First-principles data

[MACE-MPA-0 (machine-learned potential)] Hg4Mg2S2Se3Te (Cm, #8): volume = 29.3 A^3/atom
[PET-OMat-S (machine-learned potential)] Cu3SbTe4 (Fmm2, #42): volume = 28.6 A^3/atom
[PBEsol] KLi2LuSb2 (C2/m, #12): volume = 26.0 A^3/atom
[PET-MAD-S 1.6 (machine-learned potential)] GaHfSiZr3 (C2, #5): volume = 19.9 A^3/atom